Computed values

We ran ωB97M(2)//PBE0-D3(BJ) on the gas-phase reaction [Mo(NH2)5]2 → 2 Mo(NH2)5 (remark: not checked against measurements; a ground state's spin is unsure) and found that its Δ_dissH(298 K) is 64.6 kJ mol⁻¹.
We ran ωB97X-D3(BJ) on gaseous SnMe2⁺ (doublet, cation of: dimethyltin) and found that its ZPE is 1.930 eV.
When a Ga atom (bonded to 4 O; 2.33 Å from the defect) at interstitial H (charge -1; as a hydroxyl; nearest metals Ga at 2.3 Å, In at 2.6 Å, Zn at 3.0 Å, Ga at 3.1 Å and In at 3.1 Å) in InGaZnO₄ (amorphous, low density, 4.75 g/cm³) is calculated with HSE06 on r²SCAN geometries (remark: such values missed their lab check; a learned potential made the glass; metals trap two of the electrons, and in HSE06 such forms are almost never as stable as charge +1), the ⁷¹Ga QCC (C_Q) is 7.1 MHz.
We ran RPBE//rev-vdW-DF2 on CH₃CHC(O)CHCHCCH(ads) on Mo(110) (remark: the same calculation in rev-vdW-DF2 missed its lab check) and found that its formation energy w.r.t. CH₄(g) + H₂O(g) + H₂(g) is 7.18 eV.
When an O atom (bonded to 4 In; 3.10 Å from the defect) at an O vacancy (charge +2; the missing O was bonded to 2 In and 1 Zn; nearest metals Zn at 2.1 Å, In at 2.4 Å, In at 2.4 Å, Zn at 3.0 Å and In at 3.3 Å) in amorphous In-Ga-Zn oxide (In:Ga:Zn = 5:1:6) is calculated with LAK on r²SCAN geometries (remark: such values missed their lab check; a learned potential made the glass; includes a lasting rearrangement of the glass), the ¹⁷O C_Q is -2.12 MHz.
We ran DFT (PBEsol) on a single Cu adatom on one pseudomorphic layer of Ni grown on Ru(0001) (remark: the added element's arrangement is assumed) and found that its shortest distance to an Ni atom at the most stable adsorption site is 2.34 Å, its vertical adatom height in the most favourable adsorption site, referenced to the clean surface's outermost atom is 1.70 Å, its Bader charge at the lowest-energy site is 0.00 e, its absolute value of the Hirshfeld-projected spin moment on the adatom, most stable site is 0.00 μB and its relative energy of the hcp site with respect to the fcc site is 0.001 eV.
We ran scalar-relativistic ωB97M-V on an isolated pair of neutral Mg and Rh atoms (lowest electronic state found, relative to the separate atoms) (remark: not checked against measurements) and found that its pair interaction energy at an interatomic distance of 0.2 Å is 9900.3 eV, its pair interaction energy at an interatomic distance of 0.25 Å is 6073.1 eV, its pair interaction energy at an interatomic distance of 0.3 Å is 3970.4 eV, its pair interaction energy at an interatomic distance of 0.35 Å is 2747.5 eV, its pair interaction energy at an interatomic distance of 0.4 Å is 1977.3 eV and its pair interaction energy at an interatomic distance of 0.45 Å is 1430.8 eV.
When the I1 stacking fault on (0001) in zinc oxide [P6₃mc] (with 10×10²⁰ free electrons per cm³) is calculated with r2SCAN meta-GGA, the excess volume per unit fault area, ΔV/A is 0.01 Å.
When the N dopant at the O site of amorphous Ga-Zn-O with cation ratio Ga:Zn = 1:5 (at an O site originally bonded to Zn at 1.88 Å, Zn at 1.90 Å, Ga at 1.98 Å) is calculated with HSE06 hybrid DFT (remark: a learned potential made the glass; not checked against measurements, and a related check on crystals missed; the RPA puts such levels lower in energy; one site in one model; includes a lasting rearrangement of the glass), the transition level (1-/1+) below E_c is 0.61 eV.
We ran B3LYP-D4/C-PCM on the aqueous cleavage of the Si-O bond of SiH(OSiH3)2-OSiH3 (a cluster model of hydrogen silsesquioxane) by acid hydrolysis with H3O⁺ (3 further explicit waters, etchant at 1 mol/L, associative path) (remark: this method missed its lab check; probably too high, as the hydronium must stay beside the bond) and found that its ΔG at 25 °C from the lower to the upper of the two points defining the ωB97M-V barrier is 95.6 kJ mol⁻¹.
We ran r2SCAN meta-GGA on the Va_O-Hᵢ complex in cubic indium oxide (charge +1, C1 symmetry, local vibrational mode: the 2nd highest of 3) (remark: the H fills the vacancy) and found that its proportion of the vibrational mode's kinetic energy localised on the hydrogen of the defect is 0.92 and its angular deviation from ⟨111⟩ of the motion of the hydrogen atom in the defect is 7 °.
When Ge on Si's site at the stacking fault on (110) in tungsten disilicide [I4/mmm] (with a shift of 1/4[1-11]) is calculated with r2SCAN meta-GGA, the Bader charge on Ge at the site closest to the fault plane is -0.19 e, the d_min(Ge–X) at the site nearest the fault plane, X = any neighboring atom is 2.602 Å, the Bader charge on Ge in the bulk-like region far from the fault is -0.19 e, the nearest-neighbor distance of Ge far from the fault is 2.608 Å and the ΔV_rel at a site remote from the fault plane is 2.4 Å³.